First-principles data

1. ZnO, Sb incorporated on the Zn sublattice (SbZn), defects of charge +3, no scattering by free electrons or holes, mean over crystal directions: PBEsol (partly with r2SCAN force constants) + T-matrix and Boltzmann transport (remark: the same calculation in r2SCAN missed its lab check on dopants that give free carriers; the defect's scattering is probably a little low; the change in the bonds probably reaches beyond the atoms calculated) lattice thermal conductivity at 300 K (1e17 defects/cm³) 46.3 W/(m K), lattice thermal conductivity at 300 K (1e18 defects/cm³) 45.3 W/(m K), lattice thermal conductivity at 300 K (1e19 defects/cm³) 39.5 W/(m K), lattice thermal conductivity at 300 K (1e20 defects/cm³) 22.6 W/(m K), lattice thermal conductivity at 300 K (1e21 defects/cm³) 7.95 W/(m K)
2. zinc-blende boron nitride, Zn-on-B substitution, charge +1, 2 unpaired electrons, no free-carrier scattering, 1e20 defects/cm³: HSE06 (partly with r2SCAN force constants) + T-matrix and Boltzmann transport (remark: the same calculation in r2SCAN missed its lab check on dopants that give free carriers; leaves out scattering by the defect's spin or reorientation; rough, as its spin state depends on the k-points) lattice thermal conductivity at 300 K (with only the defect's mass change) 388 W/(m K)
3. Si, substitutional Mo (MoSi), neutral defect with 2 unpaired electrons: HSE06 (partly with r2SCAN force constants) + T-matrix and Boltzmann transport (remark: the same calculation in r2SCAN missed its lab check; leaves out scattering by the defect's spin or reorientation; rough, as it's largely extrapolated to long waves; from a small supercell, whose images affect the defect strongly) lattice thermal conductivity at 300 K (1e21 defects/cm³) 26.1 W/(m K)
4. 3C-SiC in F-43m, Rh on C's site, charge +1, no free-carrier scattering: r2SCAN + T-matrix and Boltzmann transport (remark: this method missed its lab check on dopants that give free carriers; the defect's scattering is probably a little low; may not be converged in the phonon mesh; rough, as it's largely extrapolated to long waves) lattice thermal conductivity at 300 K (1e21 defects/cm³) 62.4 W/(m K)
5. monoclinic Ga₂O₃, Sb incorporated on the Ga sublattice (SbGa), direction-averaged, octahedral Ga position, defect charge +2, N_defect = 1 x 10^20 cm^-3, carrier scattering of phonons omitted: HSE06 (partly with r2SCAN force constants) + T-matrix and Boltzmann transport (remark: the same calculation in r2SCAN missed its lab check on dopants that give free carriers) lattice thermal conductivity at 300 K (with only the defect's mass change) 15.5 W/(m K)
6. rutile SnO₂ in P4₂/mnm, No. 136, Y incorporated on the Sn sublattice (YSn), defects of charge -1, no scattering by free electrons or holes, mean over crystal directions: PBEsol (partly with r2SCAN force constants) + T-matrix and Boltzmann transport (remark: the same calculation in r2SCAN missed its lab check on dopants that give free carriers; the defect's scattering is probably a little low) lattice thermal conductivity at 300 K (1e17 defects/cm³) 38.4 W/(m K), lattice thermal conductivity at 300 K (1e18 defects/cm³) 38.3 W/(m K), lattice thermal conductivity at 300 K (1e19 defects/cm³) 37.6 W/(m K), lattice thermal conductivity at 300 K (1e20 defects/cm³) 33.1 W/(m K), lattice thermal conductivity at 300 K (1e21 defects/cm³) 20.0 W/(m K)
7. C in Fd3̄m, No. 227, Fe interstitial (Feᵢ), charge state -2, free-carrier scattering neglected: HSE06 (partly with r2SCAN force constants) + T-matrix and Boltzmann transport (remark: the same calculation in r2SCAN missed its lab check on dopants that give free carriers; rough, as it's largely extrapolated to long waves; from a small supercell, whose images affect the defect strongly) lattice thermal conductivity at 300 K (1e21 defects/cm³) 154 W/(m K)
8. AlN, Fe incorporated on the Al sublattice (FeAl), neutral charge state, spin moment 5 μB, defect density 1×10²⁰ cm⁻³, orientationally averaged: r2SCAN + T-matrix and Boltzmann transport (remark: this method missed its lab check; leaves out scattering by the defect's spin or reorientation) lattice thermal conductivity at 300 K (with only the defect's mass change) 229 W/(m K), lattice thermal conductivity at 300 K (with only the defect's force-constant change) 294 W/(m K)
9. ZnInGaO₄ in R3m, No. 160, Pt incorporated on the In sublattice (PtIn), ordered structure, charge state +1, phonon-carrier scattering neglected, directionally averaged: PBEsol (partly with r2SCAN force constants) + T-matrix and Boltzmann transport (remark: the same calculation in r2SCAN missed its lab check on dopants that give free carriers; the defect's scattering is probably a little low; the real, disordered material conducts heat much less well) lattice thermal conductivity at 300 K (1e17 defects/cm³) 23.2 W/(m K), lattice thermal conductivity at 300 K (1e18 defects/cm³) 23.2 W/(m K), lattice thermal conductivity at 300 K (1e19 defects/cm³) 23.0 W/(m K), lattice thermal conductivity at 300 K (1e20 defects/cm³) 21.2 W/(m K), lattice thermal conductivity at 300 K (1e21 defects/cm³) 14.4 W/(m K)
10. Ge, H interstitial (Hᵢ), charge state -1, free-carrier scattering neglected: PBEsol (partly with r2SCAN force constants) + T-matrix and Boltzmann transport (remark: the same calculation in r2SCAN missed its lab check on dopants that give free carriers; from a small supercell, whose images affect the defect strongly; the host's gap nearly or wholly closes in this functional; sensitive to a small gap between the defect's levels) lattice thermal conductivity at 300 K (1e17 defects/cm³) 49.9 W/(m K), lattice thermal conductivity at 300 K (1e18 defects/cm³) 49.6 W/(m K), lattice thermal conductivity at 300 K (1e19 defects/cm³) 47.5 W/(m K), lattice thermal conductivity at 300 K (1e20 defects/cm³) 37.3 W/(m K), lattice thermal conductivity at 300 K (1e21 defects/cm³) 19.3 W/(m K)
11. InP, Nb incorporated on the In sublattice (NbIn), defect charge +2, concentration 1e20 cm⁻³, carrier-phonon scattering not included: HSE06 (partly with r2SCAN force constants) + T-matrix and Boltzmann transport (remark: the same calculation in r2SCAN missed its lab check on dopants that give free carriers; from a small supercell, whose images affect the defect strongly) lattice thermal conductivity at 300 K (with only the defect's mass change) 63.5 W/(m K)
12. GaP, vacancy on the P sublattice, defect charge +1, concentration 1e20 cm⁻³, carrier-phonon scattering not included: HSE06 (partly with r2SCAN force constants) + T-matrix and Boltzmann transport (remark: the same calculation in r2SCAN missed its lab check on dopants that give free carriers; the defect's scattering is probably a little low; a lower structure may have been missed; this charge state may not be the stable one; rough, as an atom is too loosely held to be harmonic) lattice thermal conductivity at 300 K (free paths limited by boundaries to 20 nm) 5.88 W/(m K), lattice thermal conductivity at 300 K (free paths limited by boundaries to 100 nm) 10.5 W/(m K), lattice thermal conductivity at 300 K (free paths limited by boundaries to 1000 nm) 14.6 W/(m K)
13. zinc-blende AlP in F4̄3m, No. 216, As incorporated on the P sublattice (AsP), charge state q = 0: PBEsol (partly with r2SCAN force constants) + T-matrix and Boltzmann transport (remark: the same calculation in r2SCAN missed its lab check) lattice thermal conductivity at 300 K (1e17 defects/cm³) 82.6 W/(m K), lattice thermal conductivity at 300 K (1e18 defects/cm³) 81.8 W/(m K), lattice thermal conductivity at 300 K (1e19 defects/cm³) 75.4 W/(m K), lattice thermal conductivity at 300 K (1e20 defects/cm³) 52.0 W/(m K), lattice thermal conductivity at 300 K (1e21 defects/cm³) 23.0 W/(m K)
14. wurtzite BeO in P63mc, Cr on Be's site, charge -1, 5 unpaired electrons, no free-carrier scattering, averaged over directions: r2SCAN + T-matrix and Boltzmann transport (remark: this method missed its lab check on dopants that give free carriers; the defect's scattering is probably a little low; leaves out scattering by the defect's spin or reorientation) lattice thermal conductivity at 300 K (1e17 defects/cm³) 353 W/(m K), lattice thermal conductivity at 300 K (1e18 defects/cm³) 345 W/(m K), lattice thermal conductivity at 300 K (1e19 defects/cm³) 295 W/(m K), lattice thermal conductivity at 300 K (1e20 defects/cm³) 147 W/(m K), lattice thermal conductivity at 300 K (1e21 defects/cm³) 40.0 W/(m K)
15. GaN, Ge incorporated on the Ga sublattice (GeGa), q = +1, defect density 1×10²⁰ cm⁻³, without phonon-carrier scattering, orientational average: r2SCAN + T-matrix and Boltzmann transport (remark: this method missed its lab check on dopants that give free carriers; the defect's scattering is probably a little low) lattice thermal conductivity at 300 K (with only the defect's force-constant change) 209 W/(m K)
16. corundum (Al₂O₃), As incorporated on the Al sublattice (AsAl), charge state 0, defect concentration 1×10²⁰ cm⁻³, orientational average: PBEsol (partly with r2SCAN force constants) + T-matrix and Boltzmann transport (remark: the same calculation in r2SCAN missed its lab check) lattice thermal conductivity at 300 K (free paths limited by boundaries to 20 nm) 10.5 W/(m K), lattice thermal conductivity at 300 K (free paths limited by boundaries to 100 nm) 16.2 W/(m K), lattice thermal conductivity at 300 K (free paths limited by boundaries to 1000 nm) 23.3 W/(m K)
17. cubic BAs in F4̄3m, No. 216, In incorporated on the B sublattice (InB), charge state q = 0: HSE06 (partly with r2SCAN force constants) + T-matrix and Boltzmann transport (remark: the same calculation in r2SCAN missed its lab check; from a small supercell, whose images affect the defect strongly) lattice thermal conductivity at 300 K (1e17 defects/cm³) 1580 W/(m K), lattice thermal conductivity at 300 K (1e18 defects/cm³) 1300 W/(m K), lattice thermal conductivity at 300 K (1e19 defects/cm³) 550 W/(m K), lattice thermal conductivity at 300 K (1e20 defects/cm³) 138 W/(m K), lattice thermal conductivity at 300 K (1e21 defects/cm³) 42.1 W/(m K)
18. β-Si₃N₄, La incorporated on the Si sublattice (LaSi), q = -1, La relaxed off-site to a vacancy–interstitial-like geometry, no electron–phonon scattering, defect density 1e20 cm⁻³: r2SCAN + T-matrix and Boltzmann transport (remark: this method missed its lab check on dopants that give free carriers; the defect's scattering is probably a little low; this method makes the pure crystal's conductivity far too high) lattice thermal conductivity at 300 K (perpendicular to c) 45.6 W/(m K), lattice thermal conductivity at 300 K (along c) 74.3 W/(m K)
19. zinc-blende GaAs in F-43m, F on As's site, charge +2, F relaxed off the site, no free-carrier scattering, 1e20 defects/cm³: HSE06 (partly with r2SCAN force constants) + T-matrix and Boltzmann transport (remark: the same calculation in r2SCAN missed its lab check on dopants that give free carriers) lattice thermal conductivity at 300 K (with only the defect's mass change) 39.9 W/(m K)
20. MgO, Co incorporated on the Mg sublattice (CoMg), charge q = 0, 2S = 3, n_def = 1×10²⁰ cm⁻³: r2SCAN + T-matrix and Boltzmann transport (remark: this method missed its lab check; leaves out scattering by the defect's spin or reorientation) lattice thermal conductivity at 300 K (free paths limited by boundaries to 20 nm) 18.1 W/(m K), lattice thermal conductivity at 300 K (free paths limited by boundaries to 100 nm) 28.3 W/(m K), lattice thermal conductivity at 300 K (free paths limited by boundaries to 1000 nm) 37.4 W/(m K)
21. rutile GeO2 in P42/mnm, vacancy on Ge's site, charge -4, no free-carrier scattering, averaged over directions: r2SCAN + T-matrix and Boltzmann transport (remark: this method missed its lab check on dopants that give free carriers; the defect's scattering is probably a little low; the change in the bonds probably reaches beyond the atoms calculated; a lower structure may have been missed; this charge state may not be the stable one) lattice thermal conductivity at 300 K (1e17 defects/cm³) 53.5 W/(m K), lattice thermal conductivity at 300 K (1e18 defects/cm³) 53.1 W/(m K), lattice thermal conductivity at 300 K (1e19 defects/cm³) 49.9 W/(m K), lattice thermal conductivity at 300 K (1e20 defects/cm³) 34.7 W/(m K), lattice thermal conductivity at 300 K (1e21 defects/cm³) 14.4 W/(m K)
22. InAs, Al incorporated on the In sublattice (AlIn), neutral charge state, defect density 1×10²⁰ cm⁻³: r2SCAN + T-matrix and Boltzmann transport (remark: this method missed its lab check; the host's gap nearly or wholly closes in this functional) lattice thermal conductivity at 300 K (free paths limited by boundaries to 20 nm) 2.91 W/(m K), lattice thermal conductivity at 300 K (free paths limited by boundaries to 100 nm) 6.11 W/(m K), lattice thermal conductivity at 300 K (free paths limited by boundaries to 1000 nm) 12.2 W/(m K)
23. monoclinic ZrO₂, N incorporated on the O sublattice (NO), threefold-coordinated O site, -1 charge state, free-carrier scattering neglected, defect concentration 1×10²⁰ cm⁻³, lattice parameters a < b < c: PBEsol (partly with r2SCAN force constants) + T-matrix and Boltzmann transport (remark: the same calculation in r2SCAN missed its lab check on dopants that give free carriers; the defect's scattering is probably a little low; the host's anharmonic force constants fit less well than usual) lattice thermal conductivity at 300 K (along a) 10.2 W/(m K), lattice thermal conductivity at 300 K (along b) 12.2 W/(m K), lattice thermal conductivity at 300 K (perpendicular to a and b) 9.10 W/(m K)
24. AlSb, C incorporated on the Sb sublattice (CSb), defect charge -1, concentration 1e20 cm⁻³, carrier-phonon scattering not included: PBEsol (partly with r2SCAN force constants) + T-matrix and Boltzmann transport (remark: the same calculation in r2SCAN missed its lab check on dopants that give free carriers; the defect's scattering is probably a little low) lattice thermal conductivity at 300 K (free paths limited by boundaries to 20 nm) 3.16 W/(m K), lattice thermal conductivity at 300 K (free paths limited by boundaries to 100 nm) 6.02 W/(m K), lattice thermal conductivity at 300 K (free paths limited by boundaries to 1000 nm) 12.0 W/(m K)